- added Na atom in organosilicate glass (SiCOH), methyl-to-silicon ratio 2:3, Fermi level at mid-gap: PBEsol on r2SCAN geometries (remark: not checked against measurements; the glass is a bond-switching model) q of the most stable charge state 1 e
- additional Ge atom in F-doped silica glass (SiOF) with 7% F, Fermi level at mid-gap: r2SCAN+rVV10 on r2SCAN geometries (remark: not checked against measurements; the glass is a bond-switching model; no lower charge was tried) q of the most stable charge state 1 e
- added Na atom in a-SiO₂, Fermi level at mid-gap: DD-PBE0 on r2SCAN geometries (remark: not checked against measurements; a learned potential made the glass) q of the most stable charge state 1 e
- an extra Ca atom in amorphous Si4O5N2, Fermi level at mid-gap: DD-PBE0 on r2SCAN geometries (remark: not checked against measurements; a learned potential made the glass; no lower charge was tried) q of the most stable charge state 2 e
- Si [Fd-3m], interstitial N at the perfect screw dislocation, Burgers vector 1/2⟨110⟩, line along ⟨110⟩, core structure: glide set, reconstructed with a double period, one defect per 15.4 Å of line: HSE06 on r2SCAN geometries (remark: not checked against measurements) most stable charge state at the dislocation core with the Fermi level at mid-gap 0.00 e, most stable charge state in the bulk with the Fermi level at mid-gap 0.00 e, +1/0 charge-state transition energy at the dislocation core, referenced to the bulk valence band edge 0.35 eV, 0/-1 charge-state transition energy at the dislocation core, referenced to the bulk valence band edge 0.77 eV, +1/0 charge-state transition energy in the bulk crystal, away from the dislocation, referenced to the bulk valence band edge 0.52 eV, 0/-1 charge-state transition energy in the bulk crystal, away from the dislocation, referenced to the bulk valence band edge 0.87 eV
- added Li atom in a-LaAlO₃, Fermi level at mid-gap: DD-PBE0 on r2SCAN geometries (remark: not checked against measurements; a learned potential made the glass) q of the most stable charge state 1 e
- added La atom in a-Ta₂O₅, Fermi level at mid-gap: PBEsol on r2SCAN geometries (remark: not checked against measurements; a learned potential made the glass) q of the most stable charge state 3 e
- one Mg interstitial in hydrogenated amorphous silicon carbide, a-SiC:H, at 42% H, Fermi level at mid-gap: DD-PBE0 on r2SCAN geometries (remark: not checked against measurements; the glass is a bond-switching model; no lower charge was tried) q of the most stable charge state 0.00 e